First-principles data

When chlorine interstitial in a-InGaZnO4 (at a site where it rests at charge -1 as a chloride ion, with Cl bonded to Ga at 2.50 Å, In at 2.66 Å, Zn at 2.77 Å, In at 2.96 Å, Fermi level at the conduction band minimum, against ½Cl2) is calculated with DD-PBE0 (remark: a learned potential made the glass; not checked against measurements; one site in one model), the E_f (q = -1) is -1.20 eV.
We ran r2SCAN+rVV10//rev-vdW-DF2 on adsorbed CH2C(CH)C(CH2)O on Ru(10-11) (remark: the same calculation in rev-vdW-DF2 missed its lab check) and found that its reaction energy to form it from the gases CH4, H2O and H2 is 4.05 eV.
We ran rev-vdW-DF2 on NH2 adsorbed on Mo(110) precovered with 12.5 NH per nm² (1.12 nm² cell) (remark: this method missed its lab check on clean surfaces) and found that its E_f (vs. NH3(g), H2(g)) is -0.62 eV and its change in adsorbate binding energy from the clean surface (positive = weakened, negative = strengthened) is 0.62 eV.
We ran rev-vdW-DF2 on adsorbed cyclo-C(CCH)CCHCHCH on the (211) surface of iridium (remark: this method missed its lab check) and found that its E_f (vs. CH4(g), H2(g)) is 6.28 eV.
We ran RPBE//rev-vdW-DF2 on adsorbed CHCHCHCCHC on Rh(111) (remark: the same calculation in rev-vdW-DF2 missed its lab check) and found that its E_f (vs. CH4(g), H2(g)) is 8.20 eV.